Calculated properties

According to HSE06, the In_As point defect near the HfO2/In-terminated InAs(001) heterointerface (1.1 Å into the InAs from interface 2, the lower cation-terminated (001) face of InAs against HfO2, at a site bonded to 4 In) (remark: one site in one model; one charge is only metastable; includes a wider rearrangement of the stack; not converged with the cell's size; this method missed its lab check) has a +4/+3 trap level above the InAs valence band edge of 0.83 eV, a distance below the InAs CBM of the Fermi level at which charge states +4 and +3 have equal formation energy of -0.58 eV, an ε(+4/+3) − E_VBM, a-HfO2 of 2.97 eV, a trap depth below the conduction band of amorphous HfO2, +4/+3 transition of 2.58 eV, a +4/+2 trap level above the InAs valence band edge of 0.36 eV and a distance below the InAs CBM of the Fermi level at which charge states +4 and +2 have equal formation energy of -0.12 eV.